compound, symmetry, functional, incompressibility [GPa]
Mo5W3, "C2, monoclinic", EAM (force field), 299
LaYTa2O8, C2, DFT-PBEsol, 152
Cu4SiGeS4Te2, "Cm, monoclinic", DFT-PBEsol, 77
BiMgBaF, "P4/nmm, tetragonal", PET-MAD-S 1.6 (machine-learned potential), 37